With r2SCAN on r2SCAN+rVV10 geometries, we obtain for a surface Ru atom (bonded to O and 9 Ru, and to F of the adsorbate; 1.1 Å below the adsorbate-free surface's top heavy atom) beside reacted SF6 (split into F3S (with no bond to the surface) and 3 × F (on Ru)) on Ru(0001), with a quarter layer of O in hcp hollows (2×2) (coverage 0.99 per nm²) (remark: other products may be lower) a Ru Bader charge (ground state) of 0.40 e and a Q_Bader of Ru (final state, incl. core-hole charge) of 0.07 e.

With r2SCAN on r2SCAN+rVV10 geometries, we obtain for a surface Ru atom (bonded to 6 Al and 4 Ru, and to Cl of the adsorbate; level with the adsorbate-free surface's top heavy atom; one of 3 alike) beside reacted WCl5 (split into Cl3W (on Al and Ru) and 2 × Cl (on Al and Ru)) on bare RuAl(110) surface (surface concentration Γ = 1.00 nm⁻²) (remark: other products may be lower) a Ru Bader charge (ground state) of -1.58 e, a Q_Bader of Ru (final state, incl. core-hole charge) of -1.44 e and a range (max − min) of Ru 3d5/2 shifts over like atoms in the initial-state approximation of 0.17 eV.